First-principles data

Task: estimate the PBE+D3(BJ) result for CdHgCl2Br2 (P21/m) (+1.6% uniaxial strain along [010], other dimensions held) (remark: doubtful).
Answer: directionally averaged hole effective mass (harmonic mean) 1.269 m_0

Q: What does GFN1-xTB (tight binding) give for W₄Se₇Te (P3m1, no. 156)?
A: The directionally averaged hole effective mass (harmonic mean) is 0.838 m_0.

Q: What does LAK give for Y₂LuLaO₆ (Pm, no. 6) (uniaxial strain ∥ [010]: -1%) (remark: doubtful)?
A: The directionally averaged hole effective mass (harmonic mean) is 1.237 m_0.

Task: estimate the rev-vdW-DF2 result for NaKCl₂ (P3̄m1, no. 164) ((0001) in-plane biaxial strain of +0.75%).
Answer: directionally averaged hole effective mass (harmonic mean) 1.423 m_0, elastic strain energy 0.395 meV per atom and average in-plane stress (σ_xx + σ_yy)/2 (tensile > 0) 0.316 GPa

Q: What does AM05 give for SnSi₄Ge₅ (I4̄, no. 82) (uniaxial strain ∥ [001]: +0.5%)?
A: The directionally averaged hole effective mass (harmonic mean) is 0.124 m_0.

Task: estimate the revPBE+D3(BJ) result for AlBN₂ (P3̄m1, no. 164) (P = 6 GPa).
Answer: directionally averaged hole effective mass (harmonic mean) 2.246 m_0

Q: What does DFT (PBE) give for Ge₂ZrHfO₆ (Amm2, no. 38)?
A: The directionally averaged hole effective mass (harmonic mean) is 0.853 m_0.

Q: What does r2SCAN meta-GGA give for Pb₃CdCs₄Br₁₂ (Im3̄m, no. 229) (remark: doubtful)?
A: The directionally averaged hole effective mass (harmonic mean) is 0.307 m_0.